formula & case & method & length of the shortest bond between Zr and the ligand's O [Å] & longest bond length from Zr to the ligand's O [Å] & distance from Zr to the nearest coordinated water oxygen [Å] & maximum Zr–O distance to coordinated water [Å] \\
\hline
aqueous [Zr(O2)2(H2O)4] & distorted dodecahedral, singlet, ligand bound by 4 O; ligand, in any protonation state: peroxide & B3LYP-D4/C-PCM with no outer waters & 2.053 & 2.061 & 2.331 & 2.357 \\